1. CoNi2Cu2 (space group I4/mmm): MACE-MPA-0 (machine-learned potential) enthalpy of formation 0.1 eV/atom
2. BaTl2 (space group P63/mmc): RPBE enthalpy of formation -0.4 eV/atom
3. Pd6GeSi2 (space group P-62m): PBE enthalpy of formation -0.6 eV/atom
4. Ac2ZnSn (space group Fm-3m): LDA enthalpy of formation -0.4 eV/atom